r²SCAN predicts that Rb2TiF6 in P-3m1 has an average volume per atom of 16.0 Å³/atom.
r²SCAN gives lithium zinc arsenide (LiZnAs) in P4/nmm a static relative permittivity of 24.7. As measured, LiZnAs (zincblende, F-43m) has a static permittivity of 10.
r²SCAN gives NiP4 in I41/a a formation energy per atom of -0.22 eV/atom.
a learned potential, harmonic, on a structure that the potential relaxed and DFT didn't gives KBaNb₂N₄ in Pmma a wavenumber of the lowest-lying q = 0 optical phonon computed with an ML potential (negative for an unstable mode) of -54 1/cm, a highest Γ-point phonon frequency without LO-TO splitting (machine-learning potential) of 873 1/cm, a lowest vibrational wavenumber among modes that double the unit cell (machine-learned force field, negative when imaginary) of -100 1/cm, a most negative phonon frequency (MLIP, 0 if no imaginary modes) of -124 1/cm and a MLIP maximum phonon frequency of 873 1/cm.
r²SCAN gives CaPbSn in R3m a theoretical band gap Eg of 0.00 eV.
r²SCAN gives ordered Ta₀.₅Nb₀.₅ in Cmmm an average volume per atom of 18.0 Å³/atom.
r²SCAN predicts that scandium(III) selenide (Sc₂Se₃) in C2/m has an electron effective mass of 0.40 mₑ.
r2SCAN+rVV10, averaged at 300 K gives CsGeIBr₂ in Amm2 an average hole effective mass of 0.12 mₑ.
HSE06 with spin-orbit coupling predicts that inverse perovskite Ba₃PbO has a bandgap calculated using HSE06 with SOC of 0.00 eV, a signed inversion gap at the HSE06 level (positive if normal, negative if inverted) of -0.82 eV and a HSE06 topological band gap of 0.00 eV.
r2SCAN+rVV10 predicts that lead chloride iodide (PbICl) in Pnma has a theoretical band gap Eg of 3.12 eV.
r²SCAN gives Sr₄Pt₄GeP₃ in P2₁ a net spin moment of 0.00 μB per atom.
HSE gives CsCo₂TaS₆ in P-31m a theoretical band gap Eg of 1.61 eV.
r2SCAN+rVV10 gives BiGa₂Se₄ in P4/nnc an average volume per atom of 26.9 Å³/atom.
r²SCAN gives CsCd₂As₂H in I4mm a density of 5.37 g/cm^3.
r2SCAN+rVV10 gives LiRuAs in P4/nmm a min. plasma freq. over all directions of 1.08 eV, a largest principal plasma frequency of 3.83 eV, an rms electron velocity at the Fermi level of 4.47 10⁵ m/s, a bulk resistivity times mean free path, ρ0λ of 22.7 10⁻¹⁶ Ω m², a (ρλ)_min (best transport axis) of 15.7 10⁻¹⁶ Ω m² and a product of bulk resistivity and mean free path along the least favourable axis of 212.6 10⁻¹⁶ Ω m².
r2SCAN+rVV10 predicts that ScB₃O₆ in Ibam has a formation energy per atom of -2.90 eV/atom.